Computed values

Task: estimate the TASK result for H_i near the Al2O3/In0.5Ga0.5As(110) interface (0.1 Å into the amorphous Al2O3 from interface 2, the lower (110) face of In0.5Ga0.5As against Al2O3, bonded to 1 As at charge +1, bonded to 1 As at charge -1) (remark: one site in one model; one charge is only metastable; not converged with the cell's size; the same calculation in HSE06 missed its lab check).
Answer: thermodynamic charge transition level ε(0/-1) referenced to the In0.5Ga0.5As valence band maximum -0.35 eV